DFT results

PET-MAD-S 1.6 (machine-learned potential) run on NaLi₃Sr₂S₄ [Cm] finished: lowest ω_opt(Γ) (< 0 if imaginary) = 95.68 cm^-1
PBEsol run on TiMoPd [P4/nmm], with the lattice vectors of VMoPd finished: lowest ω_opt(Γ) (< 0 if imaginary) = 105.5 cm^-1
PBEsol run on MgAgPtZn [F4̄3m] finished: lowest ω_opt(Γ) (< 0 if imaginary) = 98.04 cm^-1, electron-phonon interaction constant lambda = 0.361, 300 K electron mean free path = 14.90 nm
PET-OMat-S (machine-learned potential) run on In₂GaP₂Bi [Cm] finished: lowest ω_opt(Γ) (< 0 if imaginary) = 41.82 cm^-1
HSE06 run on SrTiP2O8 [P-3] finished: lowest ω_opt(Γ) (< 0 if imaginary) = 38.70 cm^-1
PBEsol run on Co2Ni4In2BC [I4/mmm], on the lattice of Ir2Ni4In2BC finished: lowest ω_opt(Γ) (< 0 if imaginary) = 73.30 cm^-1
r2SCAN run on CaMgGa₃ [I4̄m2] (remark: doubtful) finished: lowest ω_opt(Γ) (< 0 if imaginary) = 93.66 cm^-1
PET-OMat-S (machine-learned potential) run on Ag₂CdGeSe₃Te [Cm], +1.6% (010) biaxial strain, out-of-plane dimension fixed finished: lowest ω_opt(Γ) (< 0 if imaginary) = 29.45 cm^-1